Computed values

Compound  Symmetry  Theory  Energy relative to the Cc order [meV/atom]
MgZn3O4  Cm  r2SCAN  -0.513